Simulation summary

[DFT-HSE06] PbS (10-10) [P63mc], 3.6 Å thick layer: E_vac − E_VBM = 4.6 eV [lab value: PbS (Fm-3m): ionisation energy 5 eV (photoemission threshold)]
[DFT-r2SCAN] AlGa2InSb4 (11-20) [R3m], 8.8 Å thick layer: E_vac − E_VBM = 4.9 eV
[DFT (LDA)] AlAuSe2 [Pmn21], nanosheet, 2 ML: E_vac − E_VBM = 5.0 eV
[HSE06@PBE] AlPO4 [I-4], (100) surface, 10.1 Å film: E_vac − E_VBM = 9.8 eV